First-principles data

* Mo₃Si (trimolybdenum silicide) (Pm3̄n, #223), V solute, chemical-potential range limited by precipitation of the pure elements or by vacancies forming spontaneously, without other compounds as competing phases: PBEsol on r2SCAN geometries (remark: the same calculation in r2SCAN missed its lab check) equilibrium Ea for Mo-vacancy-assisted diffusion from the ground-state site, Mo-rich 5.34 eV, activation energy for Mo-vacancy-mediated diffusion at equilibrium under Si-rich conditions, referenced to the most stable site 4.84 eV
* MoC (molybdenum monocarbide) (P6̄m2, #187), Re solute, chemical-potential range limited by precipitation of the pure elements or by vacancies forming spontaneously, without other compounds as competing phases: r²SCAN (remark: this method missed its lab check; this route is in doubt) equilibrium Ea for Mo-vacancy-assisted diffusion from the ground-state site, Mo-rich 9.24 eV, activation energy for Mo-vacancy-mediated diffusion at equilibrium under C-rich conditions, referenced to the most stable site 8.81 eV